| Crystal | Space group | Case | Theory | Mean outward shift of the defect site's first shell of neighbours [Å] | Largest shift of a host atom [Å] |
|---|---|---|---|---|---|
| TiNbZnSn | Pmmm | neutral Nb vacancy, 32-atom cell | DFT-r2SCAN | -0.033 | 0.058 |
| monoclinic Hf2Zr2VS10 | C2/m | neutral Hf antisite on the Zr site, 30-site supercell | rVV10 | -0.020 | 0.184 |
| tetragonal Pd14InSb | P4/mmm | neutral Sb antisite on the Pd site (site 2 of 5), 32-site supercell | DFT-r2SCAN | 0.001 | 0.079 |
| Sc3Cu4Si2 | P-62m | neutral Cu-on-Si antisite, 27-atom cell | DFT-r2SCAN | 0.028 | 0.091 |
| rhombohedral Mg3CdZn3O7 | R3m | neutral Mg vacancy (site 1 of 3), 42-site supercell | DFT-r2SCAN | 0.315 | 0.360 |
| Zn3SSeTe | Imm2 | neutral Se vacancy, 30-atom cell | DFT-PBEsol | -0.214 | 0.771 |
| tetragonal Fr2MgH4 | I4/mmm | neutral H vacancy (6-fold site), 35-site supercell | DFT-r2SCAN | 0.176 | 0.176 |
| Cs3H2Br | P-3m1 | neutral Cs vacancy (next to 6 H), 24-atom cell | DFT-r2SCAN | 0.240 | 0.247 |